First-principles data

[r²SCAN+rVV10] zinc gallium telluride (I4̄2m): cell volume per atom = 29.9 A^3/atom
[r²SCAN] La4Zr3O12 (P1): avg. Bader vol. (La) = 18.5 Å3, avg. Bader vol. (Zr) = 10.6 Å3, avg. Bader vol. (O) = 14.5 Å3
[r²SCAN] LaMg₂Zn₃ (P6/mmm): elastic tensor component C11 = 101 GPa, elastic tensor component C12 = 33.0 GPa, elastic tensor component C13 = 28.9 GPa, elastic tensor component C33 = 135 GPa, elastic tensor component C44 = 45.4 GPa
[r²SCAN+rVV10] C20H20Cl2CoN4O10 (P-1): magnetic moment per atom = 0.05 μ_B/atom
[r²SCAN] LaRh₂In₂ (P4/nmm): 5d-projected local density of states at the Fermi level per eV per lanthanum atom = 0.60, 4f-projected local density of states at the Fermi level per eV per lanthanum atom = 0.075, 4d-projected local density of states at the Fermi level per eV per rhodium atom = 0.38, 5s-projected local density of states at the Fermi level per eV per indium atom = 0.052, 5p-projected local density of states at the Fermi level per eV per indium atom = 0.41
[r²SCAN] Ba₂Sr₂PdAu₂ (C2/m): avg. Bader vol. (Ba) = 32.1 Å3, avg. Bader vol. (Sr) = 28.5 Å3, avg. Bader vol. (Pd) = 43.1 Å3, avg. Bader vol. (Au) = 45.5 Å3
[r²SCAN] Sc₃Zr₂N₄ (R3̄m): incompressibility = 170 GPa
[r²SCAN] HoNiC₂ (Amm2): bare Drude plasma energy = 3.27 eV, smallest principal Drude plasma energy ħω_p = 1.93 eV, lowest-energy plasmon = 16.79 eV, interband transition threshold = 0.43 eV, solar absorptance of an opaque sample = 57 %, visible light transmittance of a 10 nm film = 33 %
[r²SCAN] Ti₆IrSb (Pm3̄), iridium-193 Mössbauer spectra: Ir isomer shift relative to Ir metal = 1.69 mm/s
[r²SCAN] UAm6O12 (R-3) (remark: metallic, and in good metals electrons carry most of the heat): bulk/shear modulus ratio = 2.43, longitudinal acoustic velocity = 4.58 km/s, vt = 2.36 km/s, mean sound speed = 2.64 km/s, TD = 318 K, κph,min = 0.85 W/m·K
[r²SCAN+rVV10] K₂CeBiSe₄ (P2/m): K 3p electron count per atom (filled states) = 6.0, VBM-referenced center of mass of the occupied K 3p partial DOS = -14.47 eV, Ce 5d electron count per atom (filled states) = 1.7, Ce 4f electron count per atom (filled states) = 1.2, VBM-referenced center of mass of the occupied Ce 4f partial DOS = -0.22 eV, Bi 6s electron count per atom (filled states) = 2.0
[r²SCAN] monazite-type europium phosphate: Eu 5d electron count per atom (filled states) = 1.1, VBM-referenced center of mass of the occupied Eu 5d partial DOS = -3.50 eV, Eu 4f electron count per atom (filled states) = 6.2, VBM-referenced center of mass of the occupied Eu 4f partial DOS = -1.01 eV, P 3p electron count per atom (filled states) = 1.0, VBM-referenced center of mass of the occupied P 3p partial DOS = -5.08 eV
[r²SCAN] Nb₅Ru₆Pd (Immm): ρλ along the worst axis = 23.4 ×10⁻¹⁶ Ω m²
[r²SCAN+rVV10 shifted to the HSE06 gap] YGaTe₃ (Ama2): calculated absorption edge offset above Eg = 0.71 eV, energy at which direct absorption first reaches 10 per micrometre = 2.37 eV, 589 nm absorption coefficient due to k-conserving transitions = 5.9 per μm, ideal solar cell efficiency η (thickness L = 0.5 μm, direct absorption) = 17.3 %
[r²SCAN] Na₆VH₈ (Fm3̄m): mean net atomic charge of Na from Bader analysis = 0.83 e, mean net atomic charge of V from Bader analysis = 1.15 e, mean net atomic charge of H from Bader analysis = -0.76 e
[r²SCAN] PrCdAsO (P4/nmm): Vzz at the Cd nucleus = -2.25 ×10²¹ V/m², EFG asymmetry parameter η at the Cd site = 0.00, Vzz at the As nucleus = 5.56 ×10²¹ V/m², EFG asymmetry parameter η at the As site = 0.00, unsigned quadrupole coupling constant (QCC) of As = 41.8 MHz, max. NQR freq. (As) = 20.9 MHz
[r²SCAN] Ta₅Nb₄Ir (P4/mmm): absorptive part of the interband relative permittivity at 0.5 eV = 107, absorptive part of the interband relative permittivity at 0.75 eV = 55, absorptive part of the interband relative permittivity at 1 eV = 39, absorptive part of the interband relative permittivity at 1.25 eV = 34, absorptive part of the interband relative permittivity at 1.5 eV = 27, absorptive part of the interband relative permittivity at 2 eV = 18
[r²SCAN] Hf₆Zr₃O (Cmc2₁): electronic density of states at the Fermi level N(EF) = 0.51 per eV per atom
[r²SCAN] Ag2NiVS4 (P-42m): effective mass of electrons = 6.60 m_e
[r²SCAN+U] Bi₂CoRuO₈ (Cmmm): E above hull = 76 meV atom⁻¹, ρ = 7.94 g cm⁻³, energy of formation including the spin-orbit interaction = -1.050 eV per atom
[r²SCAN] fergusonite ytterbium niobate: O 2p electron count per atom (filled states) = 4.8, VBM-referenced center of mass of the occupied O 2p partial DOS = -2.55 eV
[r²SCAN+rVV10] Tl₂SrBe₂F₈ (C2): effective mass of electrons = 1.00 m_e
[r²SCAN+rVV10] Rb₄HBr₂Cl (P2/m): formation energy per atom = -1.61 eV per atom
[r²SCAN] Y₆P₅Br (C2/m): Re(ε) at 633 nm = 7.8, optical dielectric constant (imaginary part, 633 nm) = 1.8